The (001) surface of RuRhP in Pnma was studied in PET-MAD, where its transition-state energy for H₂O dissociation (MLIP energies and geometries) equals -0.18 eV, its ΔE_ads of undissociated H₂O (relaxed and computed with an ML potential) equals -0.71 eV and its H₂O dissociation final-state energy E_FS (adjacent fragments, ML potential energies and geometries) equals -1.03 eV.
Within PET-MAD, a (210)-oriented surface of MgCuP in Pnma is found to have a transition-state energy for H₂O dissociation (MLIP energies and geometries) of -0.39 eV, a ΔE_ads of undissociated H₂O (relaxed and computed with an ML potential) of -0.92 eV and a H₂O dissociation final-state energy E_FS (adjacent fragments, ML potential energies and geometries) of -0.93 eV.